First-principles data

Crystal, Symmetry, Case, Method, Remark, Result
zinc(II) oxide, -, "Bi substitutional on Zn (BiZn), charge +1, atom: O with 3 Zn at 1.99 to 2.01 Å and 1 Bi at 2.21 Å, 2.2 Å from the defect", r2SCAN ΔSCF, such values missed their lab check, "EB(O 1s) − EB(O 1s, perfect crystal) 0.40 eV; initial-state contribution to the O 1s core-level shift relative to the perfect crystal 0.77 eV; final-state relaxation contribution to the O 1s BE shift from the perfect-lattice value -0.37 eV"
dielectric stack of HfO₂ on nitrided SiO₂ on the (001) surface of silicon, -, O atom (bonded to 2 Si at 1.65 to 1.71 Å with an angle of 142°; 2.9 Å from the defect's centre; 1.2 Å into the amorphous SiO2 from the Si/SiO2 interface at the channel's upper face) at a Si dangling bond (backed by three Si) (charge 0; spin moment 1 μB; 1.1 Å into the Si from the Si/SiO2 interface at the channel's upper face) in a stack, PBEsol ΔSCF on HSE06 geometries, atoms' shifts narrowly missed their lab check; one small model of the interface; the mean of any spin-split line, "ΔBE of O 1s (reference: mean line inside the a-SiO₂ on top of the channel, defect absent) -0.73 eV"
pristine (001) facet of m-HfO₂, -, "O atom (bonded to C, and to Hf of the surface; accepting an H bond from O) of intact adsorbed acetylacetone (enol), surface coverage 0.95 nm⁻²", PBEsol ΔSCF on r2SCAN+rVV10 geometries, "not checked against measurements; the surface is metastable, as it has a lower form; at best metastable, as a reacted form is lower; a bond of the surface opens", O 1s binding energy shift relative to O bonded to C in gas-phase acetylacetone 0.18 eV
TaC(001)/m-HfO₂(001)/TaC(001) MIM structure, -, O atom (bonded to 3 Hf at 2.06 to 2.14 Å; 5.4 Å into the monoclinic HfO2(001) from the electrode's outer plane) in a stack, LAK ΔSCF on r2SCAN geometries, atoms' shifts narrowly missed their lab check; one small model of the interface; the shift's zero is unsure by a few tenths of an eV, "O 1s BE shift (reference: mean peak position in monoclinic HfO₂(001), 3–5.5 Å from the metal) -0.29 eV"
"a-InGaZnO₄ (low density, 5.24 g/cc)", -, "O atom (of a hydroxyl; neighbours In at 2.22 Å (which has 5 O), In at 2.25 Å (6 O), In at 2.30 Å (5 O); H at 0.969 Å; 0.97 Å from the defect) at interstitial H (charge +1; as a hydroxyl; nearest metals In at 2.6 Å, In at 2.7 Å, In at 2.7 Å, Zn at 2.7 Å and Zn at 3.6 Å)", LAK ΔSCF on r2SCAN geometries, "a learned potential made the glass; without the cell's charged background, about 0.2 eV higher per unit of positive charge", ΔBE(O 1s) relative to the O mean in the defect-free film 1.96 eV
a-Al₂O₃/a-InGaZnO₄ stack, -, O atom (bonded to 1 Ga at 1.80 Å and 2 Zn at 1.98 to 2.00 Å; 3.3 Å from the defect's centre; 1.2 Å into the amorphous InGaZnO4 from the interface) at an O vacancy with added N (charge +3; spin moment 2 μB; 2.7 Å into the amorphous InGaZnO4 from the interface) in a stack, HSE06 ΔSCF, atoms' shifts narrowly missed their lab check; one small model of the interface; the mean of any spin-split line; includes a wider rearrangement of the stack; atoms move off their sites, "O 1s BE shift (reference: mean peak position inside the amorphous InGaZnO₄, defect absent) 1.13 eV"
"hydroxylated α-cristobalite SiO₂(101) (single silanols, 4.9 OH/nm²)", -, "O atom (bonded to C and Sn; accepting an H bond from O; one of 4 alike) of intact adsorbed Sn(OMe)4, surface coverage 0.61 nm⁻²", HSE06 ΔSCF on r2SCAN+rVV10 geometries, not checked against measurements, core-level O 1s binding-energy shift (relative to O bonded to C and Sn in gaseous Sn(OMe)4) -0.49 eV
monoclinic HfO₂(001) slab supported on non-crystalline SiO₂, -, O atom (bonded to 1 Si at 1.68 Å and 2 Hf at 2.20 to 2.23 Å; 4.1 Å from the defect's centre; at the interface) at an O vacancy with added 2 H (charge +4; 0.9 Å into the amorphous SiO2 from the interface) in a stack, PBEsol ΔSCF on HSE06 geometries, atoms' shifts narrowly missed their lab check; one small model of the interface; includes a wider rearrangement of the stack; atoms move off their sites; the passivant doesn't stay bonded at the defect; the defect has rebonded away from its first site, "O 1s core-level shift relative to the mean binding energy inside the defect-free monoclinic HfO₂ 2.27 eV; initial-state contribution to the O 1s core-level shift relative to the average line inside defect-free monoclinic HfO₂ 1.71 eV; O 1s core-level shift due to final-state effects, taking as reference the mean line inside the defect-free monoclinic HfO₂ layer 0.56 eV"
amorphous ternary oxide containing indium and gallium in a mole ratio of 3 to 1, -, "O atom (neighbours Ga at 1.90 Å (which has 3 O), Ga at 2.14 Å (4 O), In at 2.19 Å (6 O), In at 2.37 Å (6 O); 2.61 Å from the defect) at an O vacancy (charge 0; the missing O was bonded to 1 In and 2 Ga; nearest metals Ga at 1.6 Å, Ga at 1.9 Å, In at 2.0 Å, Ga at 3.2 Å and In at 3.2 Å)", LAK ΔSCF on r2SCAN geometries, not checked against measurements; a learned potential made the glass, ΔBE(O 1s) relative to the O mean in the defect-free film -0.06 eV
amorphous In-Ga-Zn oxide (In:Ga:Zn = 1:1:2), -, "O atom (neighbours Ga at 1.81 Å (which has 4 O), In at 2.13 Å (5 O), In at 2.19 Å (5 O); 2.43 Å from the defect) at interstitial H (charge -1; as H on metal; nearest metals In at 1.8 Å, In at 2.0 Å, In at 2.9 Å, Zn at 3.0 Å and Zn at 3.0 Å)", r2SCAN ΔSCF, "not checked against measurements; a learned potential made the glass; usually not the lowest form at this charge; includes a lasting rearrangement of the glass; without the cell's charged background, about 0.2 eV higher per unit of positive charge", ΔBE(O 1s) relative to the O mean in the defect-free film -0.54 eV
N-incorporated SiO₂ on Si(001), -, O atom (bonded to 2 Si at 1.62 to 1.63 Å with an angle of 123°; 2.0 Å into the amorphous SiO2 from the interface) in a stack, PBEsol ΔSCF on HSE06 geometries, atoms' shifts narrowly missed their lab check; one small model of the interface, "O 1s core-electron binding energy shift (ΔCEBE), with the a-SiO₂ interior average set to zero -0.21 eV; initial-state component of the oxygen 1s chemical shift from the mean peak position inside the amorphous SiO₂ -0.04 eV; final-state part of the O 1s CLS (vs. a-SiO₂ interior mean) -0.17 eV"
α-aluminum oxide, R3̄c, "H interstitial (Hᵢ), charge +1, atom: O with 1 H at 1.00 Å and 4 Al at 1.93 to 2.19 Å, 1.0 Å from the defect", r2SCAN ΔSCF, such values missed their lab check; r2SCAN's shift here is over 25% off that measured for like bonds, "EB(O 1s) − EB(O 1s, perfect crystal) 2.53 eV; initial-state contribution to the O 1s core-level shift relative to the perfect crystal 2.40 eV; final-state relaxation contribution to the O 1s BE shift from the perfect-lattice value 0.13 eV"
amorphous In-Ga-Zn oxide (In:Ga:Zn = 2:1:3), -, "O atom (neighbours Zn at 1.92 Å (which has 4 O), Ga at 1.97 Å (5 O), In at 2.06 Å (5 O); 2.42 Å from the defect) at an O vacancy holding one H (charge -1; as H on metal; the missing O was bonded to 2 In and 2 Zn; nearest metals Zn at 1.9 Å, In at 1.9 Å, Zn at 2.3 Å, In at 2.6 Å and Zn at 3.7 Å)", r2SCAN ΔSCF, "not checked against measurements; a learned potential made the glass; it may ionize in a larger cell; metals trap two of the electrons, and in HSE06 such forms are almost never as stable as charge +1; without the cell's charged background, about 0.2 eV higher per unit of positive charge", ΔBE(O 1s) relative to the O mean in the defect-free film -0.81 eV
uncovered (111) face of CoSi₂ with a terminal silicon–cobalt–silicon trilayer, -, "O atom (in C4CoO4; bonded to C, and to Si of the surface) of reacted Co2(CO)8 (split into 2 × C4CoO4 (on Co and Si)), surface coverage 0.91 nm⁻²", PBEsol ΔSCF on r2SCAN+rVV10 geometries, not checked against measurements; other products may be lower, "core-level shift (CLS) of O 1s, after addition of the surface's pre-adsorption work function, with respect to the mean over the distinct O atoms bound to C in the free Co₂(CO)₈ molecule -2.32 eV"
hydrogen-passivated Si₀.₅Ge₀.₅(100)-2×1 surface (one H on each dimer atom), -, "O atom (in C4H9O; bonded to C, and to Si of the surface) of reacted butanal (turned into C4H9O (with H from the slab, on Si)), surface coverage 0.82 nm⁻²", PBEsol ΔSCF on r2SCAN+rVV10 geometries, not checked against measurements; one random arrangement of the alloy; other products may be lower, core-level O 1s binding-energy shift (relative to O bonded to C in gaseous butanal) -2.02 eV
atomistic model 2 of SiO₂ on the basal planes of 4H-SiC, -, O atom (bonded to 2 Si at 1.61 Å with an angle of 138°; 5.4 Å into the amorphous SiO2 from the interface at the C face (000-1) of 4H-SiC) in a stack, HSE06 ΔSCF, atoms' shifts narrowly missed their lab check; one small model of the interface, "O 1s core-electron binding energy shift (ΔCEBE), with the a-SiO₂ interior average set to zero -0.15 eV"